Calculations on the reaction Se-Se + HBr → Se-Br + H-Se of one molecule with one Se-Se bond in amorphous GeSe2 network (at one 2.41 Å bond picked for a low transition state, with the attacked Se bonded to 1 Ge and 1 Se, and the leaving Se to 1 Ge and 1 Se at an angle of 86° to the bond, before the molecule comes) with r2SCAN+rVV10 (remark: a learned potential made the glass) yield an atoms-in-molecules (AIM) charge on the Se undergoing attack of -0.24 e and a q_Bader(leaving Se) of -0.33 e.